DFT results

| formula | case | method | remark | initial-state chemical shift of the O 1s binding energy from its mean in the defect-free film [eV] | initial-state O 1s core-level binding energy shift relative to the same atom in the defect-free structure [eV] |
|---|---|---|---|---|---|
| amorphous InGaZnO4 with a low mass density of 5.53 g cm⁻³ | O atom (bonded to 3 In and 1 Zn; to 3 In without the defect; 3.54 Å from the defect) at interstitial H (charge -1; as a hydroxyl; nearest metals Ga at 2.4 Å, In at 2.6 Å, In at 2.7 Å, Ga at 2.7 Å and Ga at 2.9 Å) | DFT-r2SCAN | not checked against measurements; a learned potential made the glass; metals trap two of the electrons, and in HSE06 such forms are almost never as stable as charge +1; without the cell's charged background, about 0.2 eV higher per unit of positive charge; with the core hole its sign may differ | -0.20 | -0.12 |